First-principles data

An O atom (bonded to 3 In and 1 Zn; 2.71 Å from the defect) at interstitial H (charge -1; as a hydroxyl; nearest metals In at 2.6 Å, Zn at 2.6 Å, In at 2.6 Å, In at 2.6 Å and Zn at 2.7 Å) in amorphous phase of In-Ga-Zn-O with 2:1:1 cation stoichiometry was studied in r²SCAN (remark: not checked against measurements; a learned potential made the glass; it may ionize in a larger cell; metals trap two of the electrons, and in HSE06 such forms are almost never as stable as charge +1; without the cell's charged background, about 0.2 eV higher per unit of positive charge; with the core hole its sign may differ), where its initial-state O 1s binding energy relative to the average for oxygen in the defect-free film equals -0.12 eV and its defect-induced initial-state shift in the O 1s binding energy of the same atom equals -0.03 eV.
An O atom (bonded to 1 Ga and 2 Zn; 3.83 Å from the defect) at an O vacancy (charge +2; the missing O was bonded to 1 In, 1 Ga and 2 Zn; nearest metals Zn at 2.4 Å, Zn at 2.4 Å, Ga at 2.6 Å, Zn at 3.3 Å and Ga at 3.4 Å) in amorphous phase of In-Ga-Zn-O with 1:1:2 cation stoichiometry was studied in r²SCAN (remark: not checked against measurements; a learned potential made the glass; includes a lasting rearrangement of the glass; without the cell's charged background, about 0.2 eV higher per unit of positive charge; with the core hole its sign may differ), where its initial-state O 1s binding energy relative to the average for oxygen in the defect-free film equals -0.64 eV and its defect-induced initial-state shift in the O 1s binding energy of the same atom equals -0.22 eV.